First-principles data

| Compound | Space group | System | Theory | Remark | Result |
|---|---|---|---|---|---|
| Ni4GeSi | P4mm | neutral nickel monovacancy (VNi) (5-fold site), 24-atom cell | TM | - | density of states N(E) averaged over approximately E_F ± 0.4 eV 0.326 states/eV per atom |
| Ta2O5 | Pmmn | Mn substituting for Ta, 25% Mn | PBEsol+DMFT | - | max. long-lived d moment (PM state) 2.002 μ_B; largest unscreened (instantaneous) d-shell local moment 2.527 μ_B |
| Hg10SSeTe8 | P1 | Bi substituting for Te (site 7 of 8), 1 in 16 | TM | doubtful: the moment doesn't fit the electron count, so bands are partly filled on this k-mesh | total spin magnetic moment of the cell 0.556 μ_B; largest on-site spin moment 0.115 μ_B |
| Ti6Ru7Al16 | Fm-3m | neutral titanium monovacancy (VTi), 29-atom cell | MGGAC | - | density of states N(E) averaged over approximately E_F ± 0.4 eV 0.502 states/eV per atom |